{"compound": "tungsten carbide (WC)", "space_group": "P-6m2", "system": "bound F–vacancy pair, with the vacancy on the W site,, F next to 2 W and 6 C", "method": "DFT (r2SCAN)", "remark": "rough, from a coarse k-mesh", "defect relaxation volume [Å^3]": 2.6}
{"compound": "HZO (HfZrO4)", "space_group": "Pc", "system": "lanthanum on the hafnium site neighboring aluminum on the hafnium site, an ordered alloy, in its lowest form at each charge", "method": "hybrid DFT (HSE06)", "remark": "not checked against measurements", "defect relaxation volume in charge state -2 at EF = E_VBM [Å^3]": 10.0, "V_rel (q = -2, EF = CBM) [Å^3]": 6.5, "strain derivative of the defect formation energy, dE_f/dε, for biaxial tension in the (001) plane, q = -2, EF at the VBM [meV/%]": -159, "dE_f/dε (uniaxial stress ∥ [100], tensile ε > 0, q = -2, EF = E_VBM) [meV/%]": -5}
{"compound": "sinoite (disilicon dinitride oxide)", "system": "hydrogen at an interstitial site neighboring a nitrogen antisite on the oxygen site, in its lowest form at each charge", "method": "DD-r2SCAN", "remark": "not checked against measurements", "relaxation volume ΔV_rel of the 0 charge state [Å^3]": 0.6, "rate of change of formation energy with (001) in-plane biaxial tensile strain at charge 0 [meV/%]": -36, "strain derivative of the defect formation energy under uniaxial tension along [100], charge state 0 [meV/%]": -41}
{"compound": "4H-silicon carbide", "system": "magnesium on the silicon site neighboring fluorine on the carbon site, in its lowest form at each charge", "method": "DD-r2SCAN", "remark": "not checked against measurements", "defect relaxation volume in charge state -1 at EF = E_VBM [Å^3]": 10.4, "V_rel (q = -1, EF = CBM) [Å^3]": 9.9, "strain derivative of the defect formation energy, dE_f/dε, for biaxial tension in the (001) plane, q = -1, EF at the VBM [meV/%]": -71, "dE_f/dε for uniaxial stress ∥ [100] (ε > 0 in tension, q = -1, EF = E_VBM, min. over orientations) [meV/%]": -66, "strain coefficient of the formation energy (tension positive) for uniaxial loading along [100] with free lateral relaxation, most positive over orientations, charge -1, Fermi level at EV [meV/%]": 46}
{"compound": "α-quartz silicon dioxide", "space_group": "P3221", "system": "gallium on the silicon site neighboring gallium on the silicon site, in its lowest form at each charge", "method": "DD-r2SCAN", "remark": "the pair may not be bound; not checked against measurements", "defect relaxation volume in charge state -2 at EF = E_VBM [Å^3]": 17.3, "V_rel (q = -2, EF = CBM) [Å^3]": -24.0, "strain derivative of the defect formation energy, dE_f/dε, for biaxial tension in the (001) plane, q = -2, EF at the VBM [meV/%]": -87, "dE_f/dε for uniaxial stress ∥ [100] (ε > 0 in tension, q = -2, EF = E_VBM, min. over orientations) [meV/%]": -54, "strain coefficient of the formation energy (tension positive) for uniaxial loading along [100] with free lateral relaxation, most positive over orientations, charge -2, Fermi level at EV [meV/%]": -27}
{"compound": "wurtzite beryllia", "space_group": "P63mc", "system": "oxygen monovacancy neighboring lithium on the beryllium site, in its lowest form at each charge", "method": "hybrid DFT (HSE06)", "remark": "not checked against measurements", "defect relaxation volume in charge state +1 at EF = E_VBM [Å^3]": 7.2, "V_rel (q = +1, EF = CBM) [Å^3]": 15.2, "strain derivative of the defect formation energy, dE_f/dε, for biaxial tension in the (001) plane, q = +1, EF at the VBM [meV/%]": -134, "dE_f/dε for uniaxial stress ∥ [100] (ε > 0 in tension, q = +1, EF = E_VBM, min. over orientations) [meV/%]": -73, "strain coefficient of the formation energy (tension positive) for uniaxial loading along [100] with free lateral relaxation, most positive over orientations, charge +1, Fermi level at EV [meV/%]": -39}
{"compound": "θ-tantalum mononitride", "system": "tantalum monovacancy neighboring platinum on the tantalum site, in the lowest form on its migration path", "method": "DFT (r2SCAN)", "remark": "not checked against measurements", "defect relaxation volume [Å^3]": -0.9}
{"compound": "fluorite-type CoSi2", "space_group": "Fm-3m", "system": "Y on Co's site", "method": "DFT-PBEsol", "remark": "not checked against measurements", "defect relaxation volume [Å^3]": 21.1, "min. slope of formation energy vs. (001) in-plane biaxial tensile strain across orientational variants of the defect [meV/%]": -256, "upper bound over defect orientations of the formation energy change per unit tensile biaxial strain in the (001) plane [meV/%]": -167, "minimum ∂E_form/∂ε over orientations, uniaxial tension along [100] with lateral relaxation [meV/%]": -82, "highest slope of formation energy vs. tensile strain among defect orientations, uniaxial stress along [100] [meV/%]": -27}
{"compound": "A-lanthana", "system": "yttrium on the lanthanum site neighboring fluorine on the oxygen site, in its lowest form at each charge", "method": "DD-r2SCAN", "remark": "not checked against measurements", "defect relaxation volume in charge state -1 at EF = E_VBM [Å^3]": 5.5, "V_rel (q = -1, EF = CBM) [Å^3]": 5.0, "strain derivative of the defect formation energy, dE_f/dε, for biaxial tension in the (001) plane, q = -1, EF at the VBM [meV/%]": -95, "dE_f/dε for uniaxial stress ∥ [100] (ε > 0 in tension, q = -1, EF = E_VBM, min. over orientations) [meV/%]": -35, "strain coefficient of the formation energy (tension positive) for uniaxial loading along [100] with free lateral relaxation, most positive over orientations, charge -1, Fermi level at EV [meV/%]": 1}
{"compound": "cubic diamond (carbon)", "system": "silicon on a lattice site neighboring aluminum on a lattice site, in its lowest form at each charge", "method": "DFT (r2SCAN)", "defect relaxation volume in charge state +1 at EF = E_VBM [Å^3]": 15.6, "V_rel (q = +1, EF = CBM) [Å^3]": 16.4, "strain derivative of the defect formation energy, dE_f/dε, for biaxial tension in the (001) plane, q = +1, EF at the VBM [meV/%]": -782, "dE_f/dε for uniaxial stress ∥ [110] (ε > 0 in tension, q = +1, EF = E_VBM, min. over orientations) [meV/%]": -532, "strain coefficient of the formation energy (tension positive) for uniaxial loading along [110] with free lateral relaxation, most positive over orientations, charge +1, Fermi level at EV [meV/%]": -239}
{"compound": "CuAu-I ordered InGaAs2", "system": "palladium on the gallium site, an ordered alloy, in its lowest form at each charge", "method": "hybrid DFT (HSE06)", "remark": "the spin is unsure; not checked against measurements", "defect relaxation volume in charge state -1 at EF = E_VBM [Å^3]": -3.1, "V_rel (q = -1, EF = CBM) [Å^3]": -19.7, "strain derivative of the defect formation energy, dE_f/dε, for biaxial tension in the (001) plane, q = -1, EF at the VBM [meV/%]": -82, "dE_f/dε under uniaxial stress ∥ [100] (tetragonal setting, tensile ε > 0, charge state -1, EF = E_VBM) [meV/%]": -40}
{"compound": "theta-aluminum oxide", "system": "hydrogen at an interstitial site neighboring hafnium on the aluminum site, in its lowest form at each charge", "method": "DD-r2SCAN", "remark": "not checked against measurements", "defect relaxation volume in charge state -1 at EF = E_VBM [Å^3]": 15.4, "V_rel (q = -1, EF = CBM) [Å^3]": 8.1}
{"compound": "palladium (Pd)", "space_group": "Fm-3m", "system": "F_i diffusion, at the highest saddle for diffusion in three dimensions, F next to 4 Pd", "method": "DFT (r2SCAN)", "remark": "run without spin, though r2SCAN would give the crystal moments; rough, from a coarse k-mesh", "defect relaxation volume [Å^3]": 16.9}
{"compound": "argutite (germania)", "system": "aluminum on the germanium site neighboring aluminum on the germanium site, in its lowest form at each charge", "method": "HSEsol", "remark": "not checked against measurements", "defect relaxation volume in charge state -1 at EF = E_VBM [Å^3]": 0.0, "V_rel (q = -1, EF = CBM) [Å^3]": -8.3}
{"compound": "wurtzite gallium(III) nitride", "system": "iron on the gallium site neighboring beryllium on the gallium site, in its lowest form at each charge", "method": "DFT (r2SCAN)", "remark": "not checked against measurements", "relaxation volume ΔV_rel of the 0 charge state [Å^3]": -5.8, "rate of change of formation energy with (001) in-plane biaxial tensile strain at charge 0 [meV/%]": 81, "minimum ∂E_form/∂ε over orientations, uniaxial tension along [100] with lateral relaxation, charge state 0 [meV/%]": 25, "strain sensitivity of the defect formation energy under [100] uniaxial tensile stress, signed maximum over orientations (q = 0) [meV/%]": 32}
{"compound": "rhombohedral LaAlO3", "space_group": "R-3c", "system": "Sr on La's site next to interstitial H, in its lowest form at each charge", "method": "DFT (r2SCAN)", "remark": "rough, as the host's stress is far from linear; the pair may not be bound; not checked against measurements", "defect relaxation volume in charge state -2 at EF = E_VBM [Å^3]": 6.6, "V_rel (q = -2, EF = CBM) [Å^3]": 8.5, "strain derivative of the defect formation energy, dE_f/dε, for biaxial tension in the (001) plane, q = -2, EF at the VBM [meV/%]": -53, "dE_f/dε for uniaxial stress ∥ [100] (ε > 0 in tension, q = -2, EF = E_VBM, min. over orientations) [meV/%]": -138, "strain coefficient of the formation energy (tension positive) for uniaxial loading along [100] with free lateral relaxation, most positive over orientations, charge -2, Fermi level at EV [meV/%]": 65}
{"compound": "CaF2", "space_group": "Fm-3m", "system": "interstitial B, in the lowest form on its migration path", "method": "DFT-PBEsol", "remark": "a rival form or path lies close; not checked against measurements", "defect relaxation volume in charge state -1 at EF = E_VBM [Å^3]": 22.5, "V_rel (q = -1, EF = CBM) [Å^3]": 11.7}
{"compound": "iridium monosilicide (IrSi)", "space_group": "Pnma", "system": "bound Br–vacancy pair, with the vacancy on the Si site,, Br next to 6 Ir and 4 Si", "method": "DFT (r2SCAN)", "remark": "rough, from a coarse k-mesh", "defect relaxation volume [Å^3]": 8.6}
{"compound": "α-tantalum metal", "system": "cobalt–vacancy pair, in the lowest form on its migration path", "method": "DFT-PBEsol", "remark": "this method missed its lab check", "defect relaxation volume [Å^3]": -16.1}
{"compound": "beta-Si3N4", "space_group": "P63/m", "system": "Al on Si's site next to Si on N's site, in its lowest form at each charge", "method": "DFT (r2SCAN)", "remark": "the pair may not be bound; not checked against measurements", "relaxation volume ΔV_rel of the 0 charge state [Å^3]": 19.2, "rate of change of formation energy with (001) in-plane biaxial tensile strain at charge 0 [meV/%]": -713, "minimum ∂E_form/∂ε over orientations, uniaxial tension along [100] with lateral relaxation, charge state 0 [meV/%]": -235, "strain sensitivity of the defect formation energy under [100] uniaxial tensile stress, signed maximum over orientations (q = 0) [meV/%]": -177}
{"compound": "hafnia (HfO2)", "space_group": "Pca21", "system": "silicon on the hafnium site neighboring aluminum on the hafnium site, in its lowest form at each charge", "method": "DD-r2SCAN", "remark": "not checked against measurements", "defect relaxation volume in charge state -3 at EF = E_VBM [Å^3]": 9.1, "V_rel (q = -3, EF = CBM) [Å^3]": 3.7, "strain derivative of the defect formation energy, dE_f/dε, for biaxial tension in the (001) plane, q = -3, EF at the VBM [meV/%]": -289, "dE_f/dε (uniaxial stress ∥ [100], tensile ε > 0, q = -3, EF = E_VBM) [meV/%]": -15}
{"compound": "monoclinic ZrO2", "space_group": "P21/c", "system": "Ca on Zr's site next to Ti on Zr's site, in its lowest form at each charge", "method": "DD-r2SCAN", "remark": "the pair may not be bound; not checked against measurements", "defect relaxation volume in charge state -3 at EF = E_VBM [Å^3]": 9.7, "V_rel (q = -3, EF = CBM) [Å^3]": 8.8}
{"compound": "iridium dioxide (IrO2)", "space_group": "P42/mnm", "system": "B_i diffusion, at the highest saddle for diffusion along [001], B next to 4 O", "method": "DFT (r2SCAN)", "remark": "rough, from a coarse k-mesh", "defect relaxation volume [Å^3]": 9.0}
{"compound": "Co", "space_group": "Fm-3m", "system": "He migration by the interstitial mechanism, ferromagnetic, at the highest saddle for diffusion in three dimensions, He next to 6 Co", "method": "RPBE", "remark": "rough, from a coarse k-mesh", "defect relaxation volume [Å^3]": 7.8}